According to HSE06+D3, a 2D form of Ga₄SeS₃ [C2/m] (2 layers) has a cleaving energy of 0.21 J/m².